Simulation summary

## Br$_{5}$K$_{2}$P (C2, No. 5)
r2SCAN+D3(BJ) results
direction-averaged optical dielectric constant: 2.906
polarization-averaged long-wavelength refractive index: 1.705

## Rb3OI (Pm-3m)
N12 results
remark: doubtful
direction-averaged optical dielectric constant: 3.424
polarization-averaged long-wavelength refractive index: 1.850

## Mg2Sn2GeO8 (C2)
DFT (PBEsol) results
direction-averaged optical dielectric constant: 3.725
polarization-averaged long-wavelength refractive index: 1.930

## ordered In$_{0.4}$Ga$_{0.4}$Al$_{0.2}$P (Imm2, No. 44)
DFT (PBEsol) results
remark: doubtful
direction-averaged optical dielectric constant: 10.42
orientation-averaged phonon thermal conductivity at room temperature: 24.64 W/mK
κ$_{l}$,avg (300 K, no isotope scattering): 24.91 W/mK
polarization-averaged long-wavelength refractive index: 3.228

## KAgTiF$_{6}$ (potassium silver titanium fluoride) (P312, No. 149)
DFT-LDA results
direction-averaged optical dielectric constant: 2.382
polarization-averaged long-wavelength refractive index: 1.544
n$_{e}$ − n$_{o}$: -0.133

## rock-salt PbTe, +2.4% [111] uniaxial strain
SG4 results
remark: doubtful
direction-averaged optical dielectric constant: 30.24
polarization-averaged long-wavelength refractive index: 5.499
experiment: unstrained PbTe (Fm-3m): electronic permittivity = 32.8, refractive index = 5.5 (at 10600 nm, 298 K)

## Mg2ZnCdPt2O8 (Imm2)
DFT (PBEsol) results
remark: doubtful
direction-averaged optical dielectric constant: 5.376
polarization-averaged long-wavelength refractive index: 2.319

## Ca$_{3}$N$_{2}$ (calcium nitride) (R$\bar{3}$c, No. 167)
DFT-LDA results
remark: doubtful
direction-averaged optical dielectric constant: 6.909
polarization-averaged long-wavelength refractive index: 2.628

## α′-Ga$_{2}$S$_{3}$ (Cc, No. 9)
DFT (PBEsol) results
direction-averaged optical dielectric constant: 6.292
polarization-averaged long-wavelength refractive index: 2.508
experiment: Ga2S3 (γ, F-43m): electronic permittivity = 5.8 (298 K, infrared reflectivity)

## ordered Ba$_{0.5}$Sr$_{1.5}$MgAs$_{2}$ (Cm, No. 8), +1.5% [001] uniaxial strain
DFT (PBEsol) results
remark: doubtful
direction-averaged optical dielectric constant: 9.128
polarization-averaged long-wavelength refractive index: 3.021

## Li$_{2}$SSe$_{2}$Si (Cmc2$_{1}$, No. 36)
HLE16 results
direction-averaged optical dielectric constant: 3.898
polarization-averaged long-wavelength refractive index: 1.974

## CdPb$_{5}$Se$_{6}$ (cadmium lead selenide) (C2/m, No. 12)
DFT (PBEsol) results
remark: doubtful
direction-averaged optical dielectric constant: 20.33
polarization-averaged long-wavelength refractive index: 4.509

## AsCaMgPSr (Cmc2$_{1}$, No. 36)
AK13 results
direction-averaged optical dielectric constant: 6.301
polarization-averaged long-wavelength refractive index: 2.510

## Ag$_{2}$O$_{6}$TeZn$_{2}$ (C2/m, No. 12)
DFT (r2SCAN) results
remark: doubtful
direction-averaged optical dielectric constant: 4.065
polarization-averaged long-wavelength refractive index: 2.016

## HfPtRuSb$_{2}$Ti (Cc, No. 9), +2.4% [010] uniaxial strain
DFT (PBEsol) results
remark: doubtful
direction-averaged optical dielectric constant: 18.64
polarization-averaged long-wavelength refractive index: 4.318

## ordered In$_{0.2}$Al$_{0.8}$Sb (Imm2, No. 44)
DFT (PBEsol) results
remark: doubtful
direction-averaged optical dielectric constant: 12.79
polarization-averaged long-wavelength refractive index: 3.576